Rh in solid solution in titanium silicide (TiSi2) (Fddd) (chemical potentials bounded by the elemental phases or spontaneous vacancy formation, competing compounds not considered) was studied in PBEsol on r²SCAN geometries (remark: not checked against measurements), where its equilibrium interstitial diffusion activation energy Q in the Ti-rich limit, measured from its lowest-energy site equals 2.65 eV and its equilibrium interstitial diffusion activation energy Q in the Si-rich limit, measured from its lowest-energy site equals 4.21 eV.